{"compound": "gas-phase reaction Hf(CH3)2Cp2 + cyclo[NHSiH2NHSiH2] → Hf(NHSiH2NHSiH2CH3)(CH3)Cp2", "system": "second reactant: a molecular model of a silazane ring of two Si; surface modeled: silicon nitride", "method": "PBE0-D3(BJ)//ωB97X-D3(BJ)", "remark": "not checked against measurements; a structure keeps a stray imaginary mode", "activation enthalpy at 298 K (from separated reactants, singlet path) [kJ/mol]": 44.0}
{"compound": "gas-phase formation of SiBr3NHNH2 and HBr from SiBr4 and N2H4 by protonolysis", "method": "PBE0-D3(BJ)//ωB97X-D3(BJ)", "remark": "the same calculation in ωB97M-V missed its lab check on activation energies", "activation enthalpy at 298 K (from separated reactants, singlet path) [kJ/mol]": 27.7}
{"compound": "gas-phase reaction In(NEtMe)3 + H2O → In(NEtMe)2(OH) + HNEtMe", "method": "r2SCAN-D4//PBE0-D3(BJ)", "remark": "not checked against measurements; the saddle lies below the separated products; the reactants first form a complex; the barrier from the reactants' complex may be much higher", "activation enthalpy at 298 K (one step, from separated reactants) [kJ/mol]": -62.6}
{"compound": "gas-phase reaction SeEt2 + HF → SeEtF + C2H6", "method": "ωB97M(2)//PBE0-D3(BJ)", "remark": "not checked against measurements; the barrier from the reactants' complex may be much higher", "activation enthalpy at 298 K (one step, from separated reactants) [kJ/mol]": 303.8}